At the TASK level, interstitial C near the interface of SiO2 on the polar faces of 4H-SiC (4.5 Å into the amorphous SiO2 from interface 2, the C face, (000-1), of 4H-SiC against SiO2, bonded to 1 O + 1 Si at charge +2, bonded to 1 O + 2 Si at charge -2) (remark: one site in one model; includes a wider rearrangement of the stack; its rebonding leaves an atom further out short of a bond; involves a charge that breaks a bond of the interface's own; not converged with the cell's size; the same calculation in HSE06 missed its lab check) shows a thermodynamic charge-state transition energy (0/-1) measured from the valence band top of 4H-SiC of 2.48 eV.